orthorhombic ZrCuGe (space group Pnma); DFT (PBE); modulus of elasticity in shear: 71.5 GPa; modulus of elasticity in tension: 182 GPa
FeO2H (space group Pnnm); DFT (PBE); modulus of elasticity in shear: 86 GPa; modulus of elasticity in tension: 219 GPa